Calculated properties

Lu12Ni2In3 (I4/mmm) | DFT-r2SCAN | volumetric mass density 9.92 g/cc | signed distance to the hull of all other phases (positive above) 8 meV/atom | atomization energy per atom 4.37 eV/atom | Fermi-level density of states 0.79 per eV per atom